At the r²SCAN+rVV10 level, Rb4Ce3InSe8 [R-3m] shows a formation enthalpy of -1.74 eV per atom. At the r2SCAN level, HgCu₂Ba₃O₆ [P4/mmm] shows a formation enthalpy of -1.82 eV per atom. At the r2SCAN level, Sr₄GeN₄ [C2/c] shows a formation enthalpy of -0.77 eV per atom. According to r²SCAN+rVV10, C13H12N2O2 [P21] has a formation enthalpy of -0.06 eV per atom. According to r2SCAN, α-NaVO3 [C2/c] has a formation enthalpy of -2.50 eV per atom. In experiments on it, the formation enthalpy is -1145.8 kJ/mol (298 K). At the r2SCAN level, AuCeN [P4/nmm] shows a formation enthalpy of -1.20 eV per atom. At the r2SCAN level, Au₂Rb₄Cs₂O [I4/mmm] shows a formation enthalpy of -0.47 eV per atom. At the r2SCAN level, Al₃MoV₁₂ [Pmmm] shows a formation enthalpy of -0.14 eV per atom. According to r2SCAN, Ir₄NiCr₃ [I4/mmm] has a formation enthalpy of -0.19 eV per atom. At the r2SCAN level, AcGaRuO6 [P-31c] shows a formation enthalpy of -2.05 eV per atom. According to r2SCAN, Sc2GaGe [P21/m] has a formation enthalpy of -0.82 eV per atom. According to r²SCAN+U, ZnNiCoO(PO4)2 [Pnma] has a formation enthalpy of -1.84 eV per atom. At the r²SCAN+rVV10 level, Pa₃LiK₄Se₈ [R-3m] shows a formation enthalpy of -1.59 eV per atom. At the r2SCAN level, ordered Hf₀.₂₅Zr₀.₇₅Pd [Pm] shows a formation enthalpy of -0.67 eV per atom. According to r2SCAN, Fe₄NbSi₂ [P4₂/mnm] has a formation enthalpy of -0.25 eV per atom. At the r²SCAN+rVV10 level, C16H10Br12 [P-1] shows a formation enthalpy of 0.04 eV per atom.